Simulation summary

[LDA] GaAlAg2O2Se2 (Pm) (remark: doubtful: it includes the strain energy of another functional's geometry): formation energy referenced to the R3m phases of AgAlOSe and AgGaOSe = 0.836 meV/atom